Computed values

With BEEF-vdW, we obtain for a (100) slab of YZnSbO (P4/nmm) (6.1 Å film) (remark: doubtful) a WF of 3.33 eV.
With DFT-r2SCAN, we obtain for a (110) slab of Ta<sub>3</sub>W<sub>5</sub> (P4/mmm) (9.0 Å film) a WF of 4.78 eV.
Calculations on the (001) surface of Zr4In2N (I41/amd) (13.8 Å film) with DFT-r2SCAN yield a WF of 3.88 eV.
Calculations on a Bi<sub>V</sub> center in a sheet of VPdTe<sub>4</sub> (1 in 6) with DFT-HSE06 (remark: doubtful) yield a WF of 4.92 eV.
With AM05, we obtain for a (11-20) slab of LaFeSi<sub>2</sub> (R-3m) (7.8 Å film) (remark: doubtful) a WF of 3.29 eV.
With DFT-HSE06, we obtain for a (010) film of Y2ScRh3 (about 14 Å thick ({110} on the underlying cubic axes), with Ir for the outermost Rh) a WF of 3.41 eV.
With DFT-r2SCAN, we obtain for a (001) thin film of MnNi<sub>2</sub> (about 11 Å thick ({100} on the underlying cubic axes)) a WF of 4.55 eV.
With r²SCAN+SOC, we obtain for a (100) slab of YSc<sub>2</sub>Sb<sub>3</sub> (I4/mmm) (6.3 Å film) a WF of 4.14 eV.
With v2-sregTM, we obtain for a (001) thin film of LaAu (about 9 Å thick) a WF of 2.92 eV.
With DFT-HSE06, we obtain for a (100) film of HfZrZn4 (about 8 Å thick ({11-20} on the underlying hexagonal axes), with Hg for the outermost Zn) (remark: doubtful: this k-mesh is coarse for a metal) a WF of 4.87 eV.
Calculations on a (001) thin film of Co<sub>2</sub>PtNi<sub>2</sub> (about 8 Å thick ({110} on the underlying tetragonal axes), with Pd for the outermost Co) with DFT-PBEsol yield a WF of 4.52 eV.
Calculations on a (001) slab of FePt<sub>2</sub>Ni<sub>6</sub> (C2/m) (14.4 Å film) with DFT-r2SCAN yield a WF of 4.87 eV.
Calculations on the (110) surface of LaYAgAl (P4mm) (7.6 Å film) with r²SCAN+SOC yield a WF of 3.16 eV.
With DFT-r2SCAN, we obtain for a (010) slab of Sc<sub>7</sub>Co<sub>2</sub>Se<sub>2</sub> (Imm2) (20.7 Å film) a WF of 3.80 eV.
Calculations on a (10-10) thin film of InBiO<sub>2</sub> (about 9 Å thick (on the ordered crystal's own axes), with As for the outermost Bi) with DFT-r2SCAN yield a WF of 4.45 eV.
Calculations on a 2D sheet of TaMoSe<sub>4</sub> (Pmma) (3 layers) with vdW-DF2 yield a WF of 5.90 eV.